Simulation summary

* BiIn₂Te₄ (space group P4/nnc, No. 126): r²SCAN+rVV10 me* in the ab plane 0.55 m₀, effective electron mass in the c direction 0.21 m₀
* HfCo₃Si₂ (space group P6/mmm, No. 191): r2SCAN meta-GGA Co–Si nearest-neighbor distance 2.27 Å, Hf–Si nearest-neighbor distance 2.85 Å
* Sc₃Ni₂Ir (space group P3̄m1, No. 164): r2SCAN meta-GGA spontaneous magnetization 0.017 T, Fermi-level spin polarization -7 %
* Ti₈MoSi₂ (space group C2/m, No. 12): r2SCAN meta-GGA Ti–Si nearest-neighbor distance 2.55 Å, Ti–Mo nearest-neighbor distance 2.57 Å
* ordered RhGe₀.₇₅Si₀.₂₅ (space group Pm, No. 6): r2SCAN meta-GGA real part of the dielectric constant at a wavelength of 633 nm 17, ε2 at 633 nm 18
* Zr5Fe2Bi (space group I4/mcm): r2SCAN meta-GGA mean Bader charge on zirconium atoms 1.05 e, mean Bader charge on iron atoms -1.78 e, mean Bader charge on bismuth atoms -1.70 e
* C₃H₂N₆O₂ (space group P2₁2₁2₁, No. 19): r²SCAN+rVV10 average electron effective mass 15.00 m₀
* Ni3Pt (space group Pmmm): r2SCAN meta-GGA product of resistivity and electron mean free path along the least favourable axis 7.02 ×10⁻¹⁶ Ω m², spin polarization P of the electric current 27 %
* CdIn₄I₆ (space group P4/mnc, No. 128): r²SCAN+rVV10 me* in the ab plane 0.32 m₀, effective electron mass in the c direction 0.34 m₀
* β-W-type Nb₃In: r2SCAN meta-GGA volume-normalized absorption cross section of a small nanosphere in water (400–700 nm) 12 μm²/μm³, volume-normalized absorption cross section of a small nanosphere in water (700–1350 nm) 4.5 μm²/μm³
* K₃VS₄ (space group Pnma, No. 62): r²SCAN+rVV10 Pugh's ratio B/G 2.15, longitudinal elastic wave velocity (vl) 4.03 km s⁻¹, transverse sound velocity 2.16 km s⁻¹, average elastic wave velocity vm 2.41 km s⁻¹, characteristic Debye temperature Θ 240 K, amorphous limit of the lattice thermal conductivity 0.52 W m⁻¹ K⁻¹
* YPSe (space group Pnma): HSE06 hybrid DFT calculated band gap Eg 0.00 eV
* PrNpO₂I₂ (space group P4mm, No. 99): r²SCAN+rVV10 shifted to the HSE06 gap static refractive index n(0) 2.11, electronic contribution to the dielectric constant 4.46, index of refraction n for 589 nm light 2.17, birefringence in the long-wavelength limit 0.124, birefringence value (Δn) at λ = 589 nm 0.146, reciprocal dispersive power 23
* La2RhIr3Si4 (space group P-4m2): r2SCAN meta-GGA volume-normalized absorption cross section of a small nanosphere in water (400–700 nm) 18 μm²/μm³, volume-normalized absorption cross section of a small nanosphere in water (700–1350 nm) 5.4 μm²/μm³
* ScAl₂ (space group P6₃/mmc, No. 194): r2SCAN meta-GGA average QTAIM atomic volume of Sc 12.8 Å^3, average QTAIM atomic volume of Al 20.6 Å^3
* TlAgSbBr₆ (space group P3̄1c, No. 163): r²SCAN+rVV10 calculated band gap in the presence of spin-orbit coupling 0.00 eV